r²SCAN+rVV10 run on MgSn2Sb2 (No. 36) finished: B0 = 36 GPa